Simulation summary

With ωB97M-V/SMD//B3LYP-D4, we obtain for the TS for cleavage of the Mo-O bond of the MoO<sub>3</sub> cluster model MoO<sub>2</sub>(OH)-OMoO<sub>2</sub>OH by acid hydrolysis with aqueous H<sub>3</sub>O⁺ (1 further explicit water, etchant at 1 mol/L, hydrolysis; at this point: Mo-O breaks and H transfer) a Mo-O Wiberg bond order (bond to the leaving group) of 0.21, an intrinsic atomic orbital charge on the central Mo of 1.93 e and an intrinsic atomic orbital charge on the leaving O of -0.69 e.